Simulation summary

Cu1 Mn1 S1 Te1 in R3m, No. 160 by r2SCAN => electrons per atom (filled shells, Te 5p) 4.6, band centre from the Fermi level (filled shells, Te 5p) -2.74 eV, electrons per atom (filled shells, S 3p) 5.1, band centre from the Fermi level (filled shells, S 3p) -3.61 eV
Sr2MnPt2 in Immm by r2SCAN => electrons per atom (filled shells, Mn 3d) 5.4, band centre from the Fermi level (filled shells, Mn 3d) -3.54 eV, electrons per atom (filled shells, Pt 5d) 9.3, band centre from the Fermi level (filled shells, Pt 5d) -3.16 eV
H8 Mg2 Na2 Ru1 in Pbam, No. 55 by r2SCAN => electrons per atom (filled shells, Ru 4d) 7.8, band centre from the valence band top (filled shells, Ru 4d) -1.34 eV, electrons per atom (filled shells, H 1s) 1.4, band centre from the valence band top (filled shells, H 1s) -3.03 eV
C8H10BLiO10 in P-1 by r2SCAN+rVV10 => electrons per atom (filled shells, H 1s) 0.8, band centre from the valence band top (filled shells, H 1s) -5.03 eV, electrons per atom (filled shells, B 2p) 1.1, band centre from the valence band top (filled shells, B 2p) -7.99 eV, electrons per atom (filled shells, C 2p) 2.4, band centre from the valence band top (filled shells, C 2p) -5.39 eV
Ba2PtIn2 in C2/m by r2SCAN => electrons per atom (filled shells, Ba 5p) 5.9, band centre from the Fermi level (filled shells, Ba 5p) -14.00 eV, electrons per atom (filled shells, Pt 5d) 9.2, band centre from the Fermi level (filled shells, Pt 5d) -2.94 eV, electrons per atom (filled shells, In 5s) 1.5, band centre from the Fermi level (filled shells, In 5s) -5.19 eV
perovskite YTiO3 in Pnma by r2SCAN+U => electrons per atom (filled shells, Y 4d) 1.2, band centre from the valence band top (filled shells, Y 4d) -5.45 eV, electrons per atom (filled shells, Ti 3d) 2.1, band centre from the valence band top (filled shells, Ti 3d) -3.61 eV, electrons per atom (filled shells, O 2p) 5.0, band centre from the valence band top (filled shells, O 2p) -4.94 eV
Br6 Cd1 K1 Y1 in P-31c, No. 163 by r2SCAN+rVV10 => electrons per atom (filled shells, K 3p) 6.0, band centre from the valence band top (filled shells, K 3p) -11.59 eV, electrons per atom (filled shells, Y 4d) 1.6, electrons per atom (filled shells, Cd 4d) 10, band centre from the valence band top (filled shells, Cd 4d) -6.77 eV, electrons per atom (filled shells, Br 4p) 5.5
Ag1 Cu1 Sc4 in F-43m, No. 216 by r2SCAN => electrons per atom (filled shells, Sc 3d) 1.9, band centre from the Fermi level (filled shells, Sc 3d) -1.18 eV, electrons per atom (filled shells, Cu 3d) 9.6, band centre from the Fermi level (filled shells, Cu 3d) -3.58 eV, electrons per atom (filled shells, Ag 4d) 9.7, band centre from the Fermi level (filled shells, Ag 4d) -5.36 eV
C10H14Cl4N4Zn in C2/c by r2SCAN+rVV10 => electrons per atom (filled shells, H 1s) 0.6, band centre from the valence band top (filled shells, H 1s) -6.72 eV, electrons per atom (filled shells, Cl 3p) 5.7, band centre from the valence band top (filled shells, Cl 3p) -1.68 eV
Ge2 Pt2 Sr1 in I4/mmm, No. 139 by r2SCAN => electrons per atom (filled shells, Pt 5d) 9.1, band centre from the Fermi level (filled shells, Pt 5d) -3.72 eV, electrons per atom (filled shells, Ge 4s) 1.5, band centre from the Fermi level (filled shells, Ge 4s) -9.00 eV, electrons per atom (filled shells, Ge 4p) 3.0, band centre from the Fermi level (filled shells, Ge 4p) -3.69 eV
Dy2 Mo2 O7 in I41/a, No. 88 by r2SCAN+U => electrons per atom (filled shells, Dy 5d) 1.1, band centre from the valence band top (filled shells, Dy 5d) -4.55 eV, electrons per atom (filled shells, Mo 4d) 3.7, band centre from the valence band top (filled shells, Mo 4d) -3.98 eV, electrons per atom (filled shells, O 2p) 4.9, band centre from the valence band top (filled shells, O 2p) -4.04 eV
C10H9NO3S in P-1, No. 2 by r2SCAN+rVV10 => electrons per atom (filled shells, N 2p) 3.6, band centre from the valence band top (filled shells, N 2p) -4.78 eV, electrons per atom (filled shells, S 3p) 1.7, band centre from the valence band top (filled shells, S 3p) -7.11 eV
S1 Sb1 Sc2 in Pnma, No. 62 by r2SCAN => electrons per atom (filled shells, Sc 3d) 1.8, band centre from the Fermi level (filled shells, Sc 3d) -2.92 eV, electrons per atom (filled shells, Sb 5s) 1.6, band centre from the Fermi level (filled shells, Sb 5s) -9.93 eV, electrons per atom (filled shells, Sb 5p) 4.1, band centre from the Fermi level (filled shells, Sb 5p) -2.94 eV
Au1 O3 Se1 in P-1, No. 2 by r2SCAN+rVV10 => electrons per atom (filled shells, Au 5d) 9.1, band centre from the valence band top (filled shells, Au 5d) -2.77 eV, electrons per atom (filled shells, Se 4p) 2.1, band centre from the valence band top (filled shells, Se 4p) -5.50 eV, electrons per atom (filled shells, O 2p) 4.7, band centre from the valence band top (filled shells, O 2p) -3.79 eV
Zr5Ge3O in P63/mcm by r2SCAN => electrons per atom (filled shells, Zr 4d) 3.0, band centre from the Fermi level (filled shells, Zr 4d) -2.42 eV, electrons per atom (filled shells, Ge 4s) 1.3, band centre from the Fermi level (filled shells, Ge 4s) -9.19 eV, electrons per atom (filled shells, Ge 4p) 3.0, band centre from the Fermi level (filled shells, Ge 4p) -3.05 eV
La8Au2Si in C2/m by r2SCAN => electrons per atom (filled shells, La 5d) 2.3, band centre from the Fermi level (filled shells, La 5d) -1.35 eV, electrons per atom (filled shells, La 4f) 0.1, band centre from the Fermi level (filled shells, La 4f) -1.10 eV, electrons per atom (filled shells, Au 5d) 9.4, band centre from the Fermi level (filled shells, Au 5d) -4.92 eV
F1 La1 S1 in P63/mmc, No. 194 by r2SCAN => electrons per atom (filled shells, La 5d) 1.3, band centre from the valence band top (filled shells, La 5d) -2.74 eV, electrons per atom (filled shells, La 4f) 0.2, band centre from the valence band top (filled shells, La 4f) -1.55 eV, electrons per atom (filled shells, S 3p) 4.7, band centre from the valence band top (filled shells, S 3p) -0.96 eV
Sr2BiGaTe5 in Cmc21 by r2SCAN+rVV10 => electrons per atom (filled shells, Bi 6s) 2.0, band centre from the valence band top (filled shells, Bi 6s) -10.46 eV, electrons per atom (filled shells, Bi 6p) 2.5, electrons per atom (filled shells, Ga 4s) 1.2, band centre from the valence band top (filled shells, Ga 4s) -6.69 eV, electrons per atom (filled shells, Ga 4p) 1.9
Br1 O2 S1 Tl1 in Pmmn, No. 59 by r2SCAN+rVV10 => electrons per atom (filled shells, Tl 6s) 2.0, band centre from the valence band top (filled shells, Tl 6s) -3.38 eV, electrons per atom (filled shells, Tl 6p) 0.6, band centre from the valence band top (filled shells, Tl 6p) -2.90 eV, electrons per atom (filled shells, S 3p) 2.3, band centre from the valence band top (filled shells, S 3p) -6.14 eV
C18H15ISn in P-1, No. 2 by r2SCAN+rVV10 => electrons per atom (filled shells, I 5p) 5.3, band centre from the valence band top (filled shells, I 5p) -0.73 eV
La2Ni3AgSi4 in P-4m2 by r2SCAN => electrons per atom (filled shells, Ag 4d) 9.6, band centre from the Fermi level (filled shells, Ag 4d) -5.73 eV, electrons per atom (filled shells, Si 3p) 3.0, band centre from the Fermi level (filled shells, Si 3p) -3.10 eV
Co4 Mn1 Sn6 in Cm, No. 8 by r2SCAN => electrons per atom (filled shells, Mn 3d) 5.4, band centre from the Fermi level (filled shells, Mn 3d) -3.79 eV, electrons per atom (filled shells, Co 3d) 8.1, band centre from the Fermi level (filled shells, Co 3d) -1.89 eV, electrons per atom (filled shells, Sn 5s) 1.5, band centre from the Fermi level (filled shells, Sn 5s) -7.88 eV
Ba1 In2 Zn2 in P4/nmm, No. 129 by r2SCAN => electrons per atom (filled shells, Ba 5p) 6.0, band centre from the Fermi level (filled shells, Ba 5p) -13.59 eV, electrons per atom (filled shells, Zn 3d) 10, band centre from the Fermi level (filled shells, Zn 3d) -7.33 eV, electrons per atom (filled shells, In 5s) 1.5, band centre from the Fermi level (filled shells, In 5s) -5.35 eV
Ac1 I1 In1 O6 in P312, No. 149 by r2SCAN => electrons per atom (filled shells, Ac 5f) 0.4, band centre from the Fermi level (filled shells, Ac 5f) -3.89 eV, electrons per atom (filled shells, I 5p) 1.8, band centre from the Fermi level (filled shells, I 5p) -7.45 eV, electrons per atom (filled shells, O 2p) 4.8, band centre from the Fermi level (filled shells, O 2p) -3.91 eV